hexagonal La2ScAlO6 (space group P-6m2, No. 187) / rSCAN (remark: doubtful: it includes the strain energy of another functional's geometry) / formation energy per atom -3.6 eV atom⁻¹
tetragonal LaLuIn2O6 (space group I-42m, No. 121) / DFT-PBEsol / formation energy per atom -2.4 eV atom⁻¹
rhombohedral In2Ga2As3F3 (space group R3, No. 146) / PET-MAD-S 1.6 (machine-learned potential) / formation energy per atom -1.0 eV atom⁻¹
RhNiAl2 (space group P4/mmm) / DFT-PBE / formation energy per atom -0.9 eV atom⁻¹
orthorhombic LiAlZr2O6 (space group Pmm2, No. 25) / DFT-PBEsol (remark: doubtful: it includes the strain energy of another functional's geometry) / formation energy per atom -2.9 eV atom⁻¹
tetragonal Cd3S2Se (space group I-4m2, No. 119) / DFT (LDA) / formation energy per atom -0.6 eV atom⁻¹
tetragonal ScZnAuC2 (space group P-4m2, No. 115) / DFT-PBE / formation energy per atom 0.8 eV atom⁻¹
tetragonal Au2Cu2InSb (space group I4mm, No. 107) / DFT-PBEsol / formation energy per atom -0.1 eV atom⁻¹
CuAu-ordered InGaSb2 (space group P-4m2, No. 115) / PET-OMAD-S (machine-learned potential) / formation energy per atom -0.1 eV atom⁻¹
tetragonal LuScTa2O8 (space group I-4, No. 82) / LAK (remark: doubtful: it includes the strain energy of another functional's geometry) / formation energy per atom -3.6 eV atom⁻¹
monoclinic RhNiGa9 (space group Pc, No. 7) / DFT-PBE / formation energy per atom -0.2 eV atom⁻¹
tetragonal AuGaO2 (space group P4/mmm, No. 123) / MACE-MPA-0 (machine-learned potential) (remark: doubtful: it includes the strain energy of another functional's geometry) / formation energy per atom -0.5 eV atom⁻¹
orthorhombic Pb4Sn2P2O13 (space group Imm2, No. 44) / DFT-PBEsol / formation energy per atom -1.6 eV atom⁻¹
TiReSe4 (space group P-6m2) / LAK (remark: doubtful: it includes the strain energy of another functional's geometry) / formation energy per atom -0.6 eV atom⁻¹
trigonal HfSn2S2Se4 (space group P3m1, No. 156) / DFT (LDA) (remark: doubtful: it includes the strain energy of another functional's geometry) / formation energy per atom -0.7 eV atom⁻¹
trigonal GeSi2 (space group P-3m1, No. 164) / DFT-PBE / formation energy per atom 0.0 eV atom⁻¹
SnGeSe2, atomically thin sheet / MS2 (remark: doubtful: it includes the strain energy of another functional's geometry) / formation energy per atom -0.3 eV atom⁻¹
monoclinic AuBiSe4 (space group P2/m, No. 10) / DFT-PBEsol / formation energy per atom -0.1 eV atom⁻¹
rhombohedral SrGeCO (space group R3m, No. 160) / DFT-PBEsol / formation energy per atom 0.2 eV atom⁻¹
tetragonal Pb3ZrSn2O9 (space group P4/mmm, No. 123) / DFT-PBE (remark: doubtful: it includes the strain energy of another functional's geometry) / formation energy per atom -1.6 eV atom⁻¹
tetragonal MnFe6Pt2Pd (space group P4mm, No. 99) / PET-OMat-S (machine-learned potential) / formation energy per atom -0.1 eV atom⁻¹
trigonal Y2Al3BN6 (space group P3m1, No. 156) / WC (remark: doubtful: it includes the strain energy of another functional's geometry) / formation energy per atom -1.1 eV atom⁻¹
trigonal Cd5BeS3Se3 (space group P3m1, No. 156) / PBE+rVV10L (remark: doubtful: it includes the strain energy of another functional's geometry) / formation energy per atom -0.6 eV atom⁻¹
BaCaSn2O6 (space group Pm) / DFT (LDA) / formation energy per atom -2.5 eV atom⁻¹